Calculations on the (10$\bar{1}$1) face of Mo$_{6}$YbSe$_{8}$ [R$\bar{3}$] (top layer half a plane of Yb, then Se) with r2SCAN meta-GGA yield a work function of 4.82 eV.
Calculations on the (10$\bar{1}$) face of Nb$_{2}$InO$_{6}$ [C2/m] (top layer O, then O and NbO) with r2SCAN meta-GGA yield a work function of 4.84 eV.
Calculations on the (100) surface of Ni4Ge3Si [P21/m] (ending in 2 Ge over Ni) with r2SCAN meta-GGA yield a work function of 4.74 eV.
With r2SCAN meta-GGA, we obtain for the (001) face of Au$_{4}$La$_{2}$GeSi$_{3}$ [P$\bar{4}$m2] (top layer Au, then GeSi) a work function of 4.68 eV.
With r2SCAN meta-GGA, we obtain for the (001) surface of MnSn3 [Cmce] (ending in half a plane of Sn over 2 Mn) a work function of 3.99 eV.
Calculations on the (100) surface of Ti3Sb [Pm-3n] (ending in Ti2Sb over Ti) with r2SCAN meta-GGA yield a work function of 3.80 eV.
With r2SCAN meta-GGA, we obtain for the (100) surface of Fe2NiGa [F-43m] (ending in half a plane of FeGa over FeNi) a work function of 4.20 eV.
Calculations on the (20$\bar{1}$) face of Al$_{3}$Cr$_{4}$Sc$_{2}$C$_{3}$ [C2/c] (top layer C, then Cr, Cr, C and Sc) with r2SCAN meta-GGA yield a work function of 4.04 eV.
Calculations on the (001) face of Sc$_{4}$GeS$_{2}$ [Cmcm] (top layer S, then Sc and ScGe) with r2SCAN meta-GGA yield a work function of 4.26 eV.
Calculations on the (001) face of AuY$_{6}$S$_{5}$ [C2/m] (top layer half a plane of Y, then AuS$_{2}$) with r2SCAN meta-GGA yield a work function of 2.78 eV.
Calculations on the (001) surface of Co3Al2Si3 [P-1] (ending in Al over Co and Si) with r2SCAN meta-GGA yield a work function of 4.47 eV.
Calculations on the (100) surface of TiCuGa2 [P4/mmm] (ending in TiGa over CuGa) with r2SCAN meta-GGA yield a work function of 4.10 eV.
Calculations on the (10$\bar{1}$0) face of InTi$_{2}$C MAX phase (top layer In (out of Ti$_{2}$In), then 2 Ti (out of Ti$_{2}$In) and 2 C) with r2SCAN meta-GGA yield a work function of 4.06 eV.
With r2SCAN meta-GGA, we obtain for the (10$\bar{1}$1) face of Ti$_{8}$C$_{5}$ [R$\bar{3}$m] (top layer 4 Ti, then 3 C) a work function of 4.63 eV.
With r2SCAN meta-GGA, we obtain for the (001) face of Sn$_{2}$V [Fddd] (top layer half a plane of Sn, then Sn and 2 V) a work function of 4.46 eV.
With r2SCAN meta-GGA, we obtain for the (001) face of Ru$_{2}$YP$_{2}$ [I4/mmm] (top layer P, then 2 Ru) a work function of 4.95 eV.
With r2SCAN meta-GGA, we obtain for the (001) surface of Ba5In2Bi [I4/mcm] (ending in half a plane of Bi over 2 Ba) a work function of 2.86 eV.
With r2SCAN meta-GGA, we obtain for the (101) face of Ga$_{10}$NiLa$_{2}$ [I4/mmm] (top layer Ga, then Ni) a work function of 3.99 eV.
Calculations on the (001) face of AgPtMg$_{2}$Ba [I4mm] (top layer half a plane of Ag, then 2 Mg) with r2SCAN meta-GGA yield a work function of 3.59 eV.
Calculations on the (001) face of PtAgAsS$_{2}$ [Cmc2$_{1}$] (top layer As, then AgPt) with r2SCAN meta-GGA yield a work function of 5.07 eV.
With r2SCAN meta-GGA, we obtain for the (011) face of CoErC$_{2}$ [Amm2] (top layer Co, then C) a work function of 4.14 eV.
Calculations on the (100) face of Au$_{6}$ScY [Pmm2] (top layer ScAu$_{3}$, then YAu$_{3}$) with r2SCAN meta-GGA yield a work function of 4.37 eV.
Calculations on the (211) face of cubic Mn$_{7}$SrO$_{12}$ (top layer O, then 2 Mn (out of SrMn$_{3}$) and O) with r2SCAN meta-GGA yield a work function of 5.09 eV.
With r2SCAN meta-GGA, we obtain for the (001) face of trimanganese silicide [Pmmn] (top layer Mn, then Si) a work function of 4.54 eV.